Formula; Symmetry; Case; Functional; Result
cubic BN (boron nitride); F-43m, #216; Va_B-mediated Ga_B diffusion, zinc-blende, 3- charge state; HSE06; "migration barrier (in all three dimensions) 3.33 eV; top of the highest hop in which the guest moves 0.72 eV"
SnGeTe2; Pm; Sn migration by the vacancy mechanism, charge: 2, path: the easiest; HSE06 on a learned potential's paths; migration barrier 1.60 eV